First-principles data

compound & case & method & remark & sum of the two in-plane components of the infrared intensity per cell [km/mol] \\
\hline
a-SiO₂ (4.1 OH/nm²) & band of the skeletal bend at C bonded to three C and Ru (mixed with the antisymmetric Ru-C stretch of CH bonded to two C and Ru; one mode per cell) at the reacting site before the step O-H* + O-Ru(EtCp)* → (O)2Ru* + EtCpH (earlier: Ru(EtCp)(dmpd) binds at O-H and loses dmpd as Hdmpd; dmpd = 2,4-dimethylpentadienyl), computational cell 1.5 nm² in area & PBEsol & not checked against measurements; one small patch, and a learned potential made the glass; rough, from few k-points & 0.1 \\